First-principles data

solid C4ClF10Sb (SMILES FC(F)(F)[C](F)(F)[Sb]([Cl])[C](F)(F)C(F)(F)F), molecular crystal in the P21/c structure, primitive cell of 4 formula units | r2SCAN-D4//rev-vdW-DF2 (remark: the same calculation in rev-vdW-DF2 missed its lab check on differences between like compounds; melting and decomposition are ignored; the crystal's bond lengths may be wrong, to judge by measurements) | log₁₀(P_sat/Pa) at -50 °C: 0.6 | log₁₀(P_sat/Pa) at 0 °C: 3.5 | log₁₀(P_sat/Pa) at 25 °C: 4.6 | log₁₀(P_sat/Pa) at 50 °C: 5.6 | temperature giving 1 Torr saturation vapor pressure over the solid: 247 K
a 2-atom Co cluster on bare monoclinic ZrO2(-111), lowest form found, unreacted with the surface | r2SCAN+rVV10 (remark: this method missed its lab check; the reference is hcp Co, though this method puts fcc lower) | energy per metal atom referenced to the bulk phase of the metal: 2.16 eV
polar orthorhombic (Pca21) ZrO2 with Ga on 6.25% of the cation sites and compensating vacancies on 1.56% of the O sites, (111) film at 0% biaxial strain, one quasi-random Zr30Ga2O63 cell, uniform polarization reversal with the polar and spacer layers swapping roles | r2SCAN+rVV10 (remark: not checked against measurements) | barrier height for polarization switching: 27.7 meV per formula unit | ΔE between final and initial polarization states, E_final − E_initial, with dopants kept on their original sites: 21.4 meV per formula unit | c-axis spontaneous polarization, half the polarization change on switching: 41.7 μC/cm2 | out-of-plane component of the spontaneous polarization (P_s): 24.3 μC/cm2
metallic rhodium (Fm-3m), substitutional-interstitial Cl-O pair (Cl on the Rh site), pair at 2.30 Å in a cell of 108 lattice sites, no bridging host atoms, 3 Rh in the first shell of O | PBEsol on rescaled r2SCAN geometries (remark: not checked against measurements; the interaction reaches far, so further shells and periodic images may matter) | binding energy (positive for attraction): 1.112 eV
hafnium dioxide (Pca2_1), N_O–Ta_Hf complex, charge +1, spin 1/2, on the O site with 3 Hf at a mean 2.10 Å, about C1 symmetry, nucleus: N with 1 Ta at 2.00 Å and 2 Hf at 2.25 to 2.26 Å, part of the defect and with the most spin | DD-PBE0 on HSE06 geometries (remark: the electron may be partly the host's own) | isotropic hyperfine parameter A_iso of ¹⁴N: 20.1 MHz | nitrogen-14 anisotropic hyperfine parameter (A∥ − a)/2: 36.8 MHz | ¹⁴N NQCC: 5.59 MHz | spin-up minus spin-down electron count in the atom's Voronoi cell: 0.820 electrons
second intermediate in the aqueous cleavage of the Ge-O bond of Ge(OH)3-OSiH3 (a cluster model of SiGe's oxide) by acid hydrolysis with H3O⁺, 1 further explicit water, etchant at 1 mol/L, associative path; at this point: adduct | ωB97M-V/SMD//B3LYP-D4 | Wiberg bond index (WBI) for the Ge-O bond to the departing group: 0.45 | intrinsic atomic orbital partial charge on the central germanium atom: 1.76 e | q_IAO(leaving O): -0.82 e
AlN(10-10) terminated by one OH per top Al and one H per top N, after OH→Br substitution of 6.5 per nm², lateral cell area of 0.93 nm² | r2SCAN+rVV10 (remark: the starting surface has a lower form) | energy of the highest occupied electronic state in the slab's upper half, with the vacuum level at zero: -6.22 eV | LUMO energy of the top half of the slab with respect to the vacuum level: -2.67 eV
Ni (Fm-3m), in shear on (111) along [-1-12], other stresses relaxed | DFT (PBEsol) (remark: past the first instability in PBEsol) | smallest nickel–nickel separation at maximum stress between atoms that were neighbours at zero strain: 2.3 angstrom | maximum Ni-Ni distance at maximum stress among pairs that are neighbors at zero strain: 2.70 angstrom
V_O–2H complex near the Al2O3/As-terminated GaAs(001) interface, 1.8 Å inside the amorphous Al2O3 layer from interface 1, the top As-terminated (001) GaAs face | HISS (remark: one site in one model; one charge is only metastable; the passivant doesn't stay bonded at the defect; its depth differs with its charge; the same calculation in HSE06 missed its lab check) | defect transition level (+2/0) above E_V of GaAs: -1.26 eV | defect transition level (+1/0) above E_V of GaAs: -3.17 eV
fluorinated α-Al2O3(0001) with 10.2×10¹⁴ F/cm², ligand transfer F* + TiCl4 → Cl* + TiFCl3, which hands Cl to a top Al atom (originally bonded to 2 O and 2 F), lateral cell area of 1.37 nm² | RPBE//r2SCAN+rVV10 (remark: not checked against measurements; the starting site has a lower form) | energy of the deepest well located, relative to the separated reactants: -0.08 eV | ΔE_rxn from the most strongly bound state found to the separated products: 0.08 eV
amorphous In-Ga mixed oxide with a molar In-to-Ga ratio of 1:5, O atom (bonded to 3 Ga; 2.68 Å from the defect) at an O vacancy (charge +2; the missing O was bonded to 4 Ga; nearest metals Ga at 2.2 Å, Ga at 2.3 Å, Ga at 3.1 Å, Ga at 3.1 Å and Ga at 3.1 Å) | HSE06 on r2SCAN geometries (remark: such values missed their lab check; a learned potential made the glass; includes a lasting rearrangement of the glass) | ¹⁷O quadrupolar coupling constant C_Q: 5.66 MHz
gaseous TaEtCl, name: chloro(ethyl)tantalum | binary-encounter-Bethe (BEB) theory on G0W0 levels//ωB97X-D3(BJ) (remark: not checked against measurements; a ground state's spin is unsure) | peak value of the total electron ionisation cross-section Q_ion: 16.0 Å² | electron energy at the ionization cross section maximum: 64 eV
clean CaO(100) surface, reaction CaCl2* + pyridine(g) → CaCl2(py)* (py = pyridine) at a top Ca atom (originally bonded to 5 O), lateral cell area of 1.37 nm² | r2SCAN+rVV10 (remark: not checked against measurements; a state may be metastable) | reaction energy ΔE for taking up the ligand: -0.91 eV
sinoite (disilicon dinitride oxide), Al_Si–B_Si complex, +1 charge state, S = 3/2, symmetry close to C1 | r2SCAN on HSE06 geometries | summed spin population Σρ(Al): -0.01 electrons | summed spin population Σρ(B): -0.03 electrons | summed spin population Σρ(N): 2.76 electrons | summed spin population Σρ(O): 0.30 electrons | summed spin population Σρ(Si): -0.03 electrons
otherwise clean Ge(001)-2×1, reaction I* + H* → HI(g) (recombinative desorption) at facing atoms of two dimer rows (Ge-I and Sn-H), 2.56 nm² cell | RPBE//r2SCAN+rVV10 (remark: not checked against measurements) | energy change of reaction, final state = separated products: 0.85 eV
clean GaAs(001) with the β2(2×4) reconstruction, neutral N atom on As's site, 2.55 nm² slab cell | rev-vdW-DF2//r2SCAN+rVV10 (remark: r2SCAN+rVV10 missed its lab check) | E_seg(L7→L1), negative for favourable segregation: 0.24 eV | segregation energy from the seventh atomic layer to the third atomic layer (a fourfold site) (negative if favourable): -0.42 eV | segregation energy from the seventh atomic layer to the third atomic layer (a threefold site next to one anion) (negative if favourable): 0.33 eV | segregation energy from the seventh atomic layer to the fifth atomic layer, negative if favourable: -0.23 eV
Y-doped polar orthorhombic HfO2 (Pca2₁) with Y on 6.25% of cation sites and charge-compensating vacancies on 1.56% of O sites, +2% biaxially strained (111) film, disorder represented by a single Hf30Y2O63 SQS, concerted polarization flip via Pbcm as the oxygens pass between cations from one side of their plane to the other | r2SCAN+rVV10 (remark: not checked against measurements) | barrier height for polarization switching: 175.6 meV per formula unit | ΔE between final and initial polarization states, E_final − E_initial, with dopants kept on their original sites: -2.3 meV per formula unit | c-axis spontaneous polarization, half the polarization change on switching: 70.5 μC/cm2 | out-of-plane component of the spontaneous polarization (P_s): 40.1 μC/cm2
(111) beryllium telluride surface (F-43m), step-cut slab, t = 19.6 Å, 2D cell parameters 8.01 Å, 8.01 Å and 60°, Be atom nearest the vacuum on one side | r2SCAN meta-GGA (remark: may depend on the slab's thickness) | net Bader charge, the lower of its 2 different values: 1.50 e | Bader partial charge Q_B (max. of 2 distinct values): 1.53 e | closest Be-Te contact: 2.324 angstrom | shortest Be-Be interatomic distance: 2.081 angstrom
GeSe2 (amorphous), one H2O molecule, at the bottleneck of one simulation cell, centered 2.05 Å from the nearest atom of the unperturbed glass, shortest guest–host contact H···Se 2.26 Å | r2SCAN+rVV10 (remark: not checked against measurements; a learned potential made the glass; a lower path may be missing) | energy barrier for permeation from the gas phase to the highest saddle point on the most favourable path through the glass: 0.23 eV | percolation barrier for diffusion through the glass, measured from the deepest site: 0.79 eV | ΔZPE (permeation barrier): 0.06 eV
a Ge dangling bond (backed by two Si and one Ge) near the interface of SiO2 on relaxed Si0.5Ge0.5(001), 0.5 Å into the Si0.5Ge0.5 from interface 2, total charge 0, reaction: Ge• + HCl → Ge-Cl + H | HSE06 hybrid DFT (remark: one path at one site in one model; the released atom ends up bonded, not free; not checked against measurements) | energy difference between final and initial states, E_f − E_i: -0.62 eV
GeAsSe (Pnna), point defect Mn_i | r2SCAN+rVV10 | Q_Bader(Mn), q = +2: 1.15 e | Q_Bader(Mn), q = +1: 1.02 e | Q_Bader(Mn), q = 0: 1.11 e | Q_Bader(Mn), q = -1: 1.01 e | Q_Bader(Mn), q = -3: 1.00 e
clean Ir(111) surface, band of the Ir-O stretch of O bonded to Ir and Mo (mixed with the Mo-Cl stretch of Cl bonded to Ir and Mo; one mode per cell) at the reacting site after the step MoO2Cl2 → MoOCl2* + O*, lateral cell size 1.0 nm² | r2SCAN+rVV10 (remark: the product may have lower forms) | mean length of the bonds involved in the stretch: 2.159 angstrom | Cartesian IFC between the bonded atoms in the bond direction: 3.5 eV/Å² | participation of the named motion in the band: 71 %
amorphous 2:1:3 indium-gallium-zinc oxide, mean spectrum of 56 random O atoms, pristine, broadened by 1 eV, energies aligned to the experimental peak of ZnO | r2SCAN with half a core hole (remark: such values missed their lab check; a learned potential made the glass) | leading-edge position of the O K-edge XAS at σ_abs = 0.25 Mb: 531.81 eV | centre of gravity of the oxygen K-edge X-ray absorption spectrum over 528–548 eV: 538.70 eV | O K-edge XAS peak position (1st of 2 peaks): 534.9 eV | position of the 2nd of 2 oxygen K-edge absorption peaks: 537.9 eV
NbB2 (P6/mmm), Pt migration by the vacancy mechanism, on Nb's site, paired with a vacancy of Nb | optB86b-vdW on r2SCAN geometries (remark: the same calculation in r2SCAN missed its lab check) | Q at fixed vacancy concentration: 4.44 eV
amorphous Ga-Zn mixed oxide with a molar Ga-to-Zn ratio of 1:2, Zn atom (bonded to 4 O; 3.30 Å from the defect) at an O vacancy holding one H (charge -1; as H on metal; the missing O was bonded to 4 Zn; nearest metals Zn at 1.7 Å, Zn at 2.0 Å, Zn at 2.3 Å, Zn at 2.7 Å and Zn at 3.3 Å) | r2SCAN meta-GGA (remark: not checked against measurements; a learned potential made the glass; it may ionize in a larger cell; metals trap two of the electrons, and in HSE06 such forms are almost never as stable as charge +1; includes a lasting rearrangement of the glass; without the cell's charged background, about 0.2 eV higher per unit of positive charge; with the core hole its sign may differ) | initial-state ΔBE(Zn 1s) vs. the Zn mean in the defect-free film: -0.36 eV | Zn 1s binding energy shift without final-state effects, relative to the same atom in the absence of the defect: -0.20 eV
antipolar orthorhombic (Pbca) HfO2 with Mg on 6.25% of the cation sites and Nb on 12.5% of the cation sites, stress-free, one quasi-random Hf26Nb4Mg2O64 cell | HSE06 on r2SCAN+rVV10 geometries (remark: not checked against measurements) | theoretical electronic band gap (counting any defect levels): 4.1 eV
six-coordinate site of α-AlF3(01-12), reaction Al* + F* + H(Me2amd)(g) → Al(Me2amd)* + HF(g) (Me2amd = N,N'-dimethylacetamidinate) at a top Al atom (originally bonded to 6 F), lateral cell area of 1.92 nm² | HSE06-D3(BJ)//r2SCAN+rVV10 (remark: not checked against measurements) | reaction energy ΔE for taking up the ligand: -0.92 eV
amorphous 1:3:6 indium-gallium-zinc oxide, Zn atom (neighbours O at 1.88, 1.93 and 1.99 Å; nearest metal Zn at 2.73 Å; 3.28 Å from the defect) at an O vacancy (charge +2; the missing O was bonded to 2 Ga and 1 Zn; nearest metals Ga at 1.8 Å, Zn at 1.9 Å, Ga at 2.7 Å, In at 3.1 Å and Zn at 3.1 Å) | LAK on r2SCAN geometries (remark: such values missed their lab check; a learned potential made the glass) | electric quadrupole interaction constant C_Q(⁶⁷Zn): 40.2 MHz | quadrupole asymmetry parameter η: 0.76
amorphous Ga-Zn oxide (Ga:Zn = 5:1), O atom (bonded to 3 Ga at 1.84 to 2.00 Å), defect-free, quenched sample 5 | LAK on r2SCAN geometries (remark: such values missed their lab check; a learned potential made the glass) | ¹⁷O quadrupolar coupling constant C_Q: 5.24 MHz
an extra Pt atom in hydrogenated amorphous silicon carbonitride (SiCN:H) with 39% H, charge +2, Fermi level at mid-gap, mean over cells' lowest sites | PBEsol on r2SCAN geometries (remark: not checked against measurements; the glass is a bond-switching model; the glass settled further in some cells) | solution energy relative to bulk Pt: 3.44 eV | solution energy relative to a free Pt atom: -2.98 eV
gas-phase dissociation MnCp(CO)2(NCMe) → MnCp(CO)(NCMe) + CO, NCMe: acetonitrile | ωB97M-V//ωB97X-D3(BJ) (remark: not checked against measurements; the double hybrid and the other functionals disagree; a ground state's spin is unsure) | BDE at 0 K: 1.43 eV
SiC (P63mc), Cl on C's site at the C core of the basal 30° Shockley partial, 4H polytype, Burgers vector 1/3⟨1-100⟩, line along ⟨11-20⟩, glide plane (0001), core structure: glide set, with its core atoms paired along the line, one defect per 12.3 Å of line | HSE06 on r2SCAN geometries (remark: the same calculation in r2SCAN missed its lab check in Si) | binding energy to the dislocation (positive = attractive) for a mid-gap Fermi level, charge state +1 at the core and +3 in the bulk: 3.54 eV | E_b to the dislocation (q = +2, E_b > 0 attractive): 3.21 eV | E_b to the dislocation (q = +1, E_b > 0 attractive): 4.48 eV